Simulation summary

When Hf<sub>3</sub>Mn<sub>2</sub>MoN<sub>3</sub> [P4/mmm] is calculated with r²SCAN, the largest atomic moment is 2.28 μB, the magnetisation is 0.00 T and the size of the spin polarisation at Fermi level is 0.00 %.

We ran r2SCAN+U on Ba3Mn2Ta2O12 [Pn-3m] and found that its largest atomic moment is 2.63 μB, its magnetisation is 0.00 T and its lead of parallel spins over the best other order is -19 meV per magnetic atom.

When Co<sub>3</sub>N<sub>5</sub>W [P6<sub>3</sub>mc] is calculated with r²SCAN (remark: the magnetic order is undecided), the largest atomic moment is 0.97 μB, the magnetisation is 0.15 T, the size of the spin polarisation at Fermi level is 58 % and the lead of parallel spins over the best other order is 1 meV per magnetic atom.

We ran r²SCAN on CmCoAl [Imma] and found that its largest atomic moment is 6.85 μB, its magnetisation is 0.00 T, its size of the spin polarisation at Fermi level is 0.00 % and its lead of parallel spins over the best other order is -37 meV per magnetic atom.

When FeO<sub>4</sub>Os [P2/c] is calculated with r²SCAN, the largest atomic moment is 3.71 μB, the magnetisation is 0.00 T and the lead of parallel spins over the best other order is -45 meV per magnetic atom.

We ran r²SCAN on TaFe2Rh [P4/mmm] (remark: the magnetic order is undecided) and found that its largest atomic moment is 3.03 μB, its magnetisation is 1.07 T, its size of the spin polarisation at Fermi level is 21 % and its lead of parallel spins over the best other order is 0.0 meV per magnetic atom.

We ran r²SCAN on Eu<sub>2</sub>Se<sub>5</sub>Y<sub>2</sub> [Cmcm] (remark: the magnetic order is undecided) and found that its largest atomic moment is 6.84 μB, its magnetisation is 0.64 T, its size of the spin polarisation at Fermi level is 83 % and its lead of parallel spins over the best other order is 1 meV per magnetic atom.

We ran r²SCAN on SrCoSb2S5 [I4/mcm] and found that its largest atomic moment is 2.25 μB, its magnetisation is 0.00 T and its lead of parallel spins over the best other order is -31 meV per magnetic atom.